Simulation summary

We ran r2SCAN+rVV10 on a polar Pca2_1 Hf0.5Zr0.5O2(111) slab between the (0001) faces of two ruthenium electrodes shorted together (6 cation planes thick, ordered alloy, hcp Ru strained to fit the film, abrupt single-domain model, polarization counted from cubic fluorite, with Nb in place of the metal of the electrode's first plane at its top interface, polarized toward the top interface, at the interface that the polarization points toward) (remark: not checked against measurements; the film became distorted at an interface) and found that its areal density of Hf(film)–Nb(electrode) contacts is 17.7 per nm², its smallest interatomic separation between film-side Hf and electrode-side Nb is 3.00 Å and its mean separation of film Hf and electrode Nb atoms in contact across the interface is 3.35 Å.